We ran r2SCAN+rVV10 on a freestanding (100)-oriented Hf<sub>0.5</sub>Zr<sub>0.5</sub>O<sub>2</sub> thin film 6 cation layers thick, cut from the ferroelectric orthorhombic Pca2_1 phase (polar axis c, Hf and Zr in alternate planes, with 1 × (O replaced by 2 Cl) on each face per 26 Å² cell) (remark: not checked against measurements) and found that its surface stress along the 5.04 Å cell edge (tensile positive) is -3.69 N/m, its surface stress perpendicular to the 5.04 Å cell edge (tensile positive) is -1.93 N/m and its magnitude of the surface shear stress along the 5.04 Å cell edge is 0.16 N/m.
When a free-standing (110) film of 6 cation layers cut from tetragonal (P42/nmc) HfO2 (indexed on a 3.6 × 3.6 × 5.2 Å cell, with 1 HF taken up on each face per 26 Å² cell) is calculated with r2SCAN+rVV10 (remark: not checked against measurements; it may have no barrier to the lower form; only metastable), the surface stress along the 5.04 Å cell edge (tensile positive) is 1.90 N/m, the surface stress perpendicular to the 5.04 Å cell edge (tensile positive) is 4.13 N/m and the magnitude of the surface shear stress along the 5.04 Å cell edge is 0.01 N/m.